compound	case	theory	remark	result
Si(100)-2×1 surface saturated with H–Si–Si–NH2 dimers, all oriented the same way within a row	surface N atom (bonded to 2 H and Si, and to Al of the adsorbate; donating an H bond to N; level with the adsorbate-free surface's top heavy atom) beside intact adsorbed AlMe2(OiPr), surface coverage 0.85 nm⁻²	r2SCAN on r2SCAN+rVV10 geometries	-	Bader effective charge of nitrogen in the ground state -1.71 e; q_Bader(N) with the core hole (hole charge included) -1.48 e
Si3N4(0001) (β phase, NH2: 6.0 nm⁻², NH: 6.0 nm⁻²)	surface N atom (bonded to H and Si, and to Si of the adsorbate; donating an H bond to N; level with the adsorbate-free surface's top heavy atom) beside the adsorbed product of the step N-H* + SiH3(NSi2H6) → N-SiH2(NSi2H6)* + H2, surface coverage 0.67 nm⁻²	r2SCAN on r2SCAN+rVV10 geometries	the product may have lower forms	Bader effective charge of nitrogen in the ground state -2.03 e; q_Bader(N) with the core hole (hole charge included) -1.60 e
hydroxylated monoclinic HfO2(001), with 7.6 bridging OH per nm²	N atom (in C3H8HfN; bonded to 2 C and Hf) of the adsorbed product of the step O-H* + (O)2Hf(NEtMe)2* → (O)3Hf(NEtMe)* + HNEtMe (earlier: Hf(NEtMe)4 binds at O-H and loses NEtMe as HNEtMe, then the grafted group loses NEtMe as HNEtMe to another O-H), coverage 0.95 per nm²	r2SCAN on r2SCAN+rVV10 geometries	the product may have lower forms	Bader effective charge of nitrogen in the ground state -1.33 e; q_Bader(N) with the core hole (hole charge included) -1.21 e; ΔN_Bader of the adsorbate (core-hole state minus ground state, overestimates charge transfer) 0.24
monoclinic HfO2(010) between TiN(001) electrodes with 7.5 more O per nm²	N atom (bonded to 1 N at 1.40 Å and 3 Ti at 2.00 to 2.08 Å; bonded to the added N; in the electrode's outer plane) at interstitial N (in the electrode's outer plane) in a stack	r2SCAN	one small model of the interface; includes a wider rearrangement of the stack	Bader atomic charge Q_B(N) in the electronic ground state -0.97 e
NH2/H-terminated GaN(10-10) (one NH2 on each top-layer Ga, one H on each top-layer N)	surface N atom (bonded to 2 H, and to O of the adsorbate; donating an H bond to N; 1.8 Å above the adsorbate-free surface's top heavy atom) beside reacted O3 (split into H2NO (with NH2 from the slab, with no bond to the surface) and O2 (on Ga)), surface coverage 1.01 nm⁻²	r2SCAN on r2SCAN+rVV10 geometries	other products may be lower	Bader effective charge of nitrogen in the ground state -0.48 e
hydroxylated α-cristobalite SiO2(101) (single silanols, 4.9 OH/nm²)	N atom (in C2H7NSSb; bonded to 2 C and Sb; accepting an H bond from O) of the adsorbed product of the step O-Sb(NMe2)2* + H2S → O-Sb(NMe2)(SH)* + HNMe2 (earlier: Sb(NMe2)3 binds at O-H and loses NMe2 as HNMe2), surface coverage 0.61 nm⁻²	r2SCAN on r2SCAN+rVV10 geometries	the product may have lower forms	Bader effective charge of nitrogen in the ground state -1.26 e
clean c-TaN(100) with a distorted structure	surface N atom (bonded to 4 Ta, and to C of the adsorbate; 0.3 Å above the adsorbate-free surface's top heavy atom) beside intact adsorbed EtCOOH, surface coverage 0.65 nm⁻²	r2SCAN on r2SCAN+rVV10 geometries	the thin slab distorts; the surface is metastable, as it has a lower form; at best metastable, as a reacted form is lower	Bader effective charge of nitrogen in the ground state -1.46 e; q_Bader(N) with the core hole (hole charge included) -1.30 e
bare Rh(111)	N atom (bonded to H, and to 3 Rh of the surface) of intact adsorbed NH, coverage 1.01 per nm²	r2SCAN on r2SCAN+rVV10 geometries	-	Bader effective charge of nitrogen in the ground state -0.96 e; q_Bader(N) with the core hole (hole charge included) -1.08 e; ΔN_Bader of the adsorbate (core-hole state minus ground state, overestimates charge transfer) 0.94